First-principles data

When the (100) surface of BaAgSF in P4/nmm (4.2 Å film) is calculated with DFT (PBEsol), the specific surface energy is 0.62 J/m2.
We ran PBEsol+D3(BJ) on a (010)-oriented surface of monoclinic RbTlCdSe2 in C2/m, #12 (film 6.6 angstroms in thickness) (remark: doubtful: it includes the strain energy of another functional's geometry) and found that its specific surface energy is 0.53 J/m2.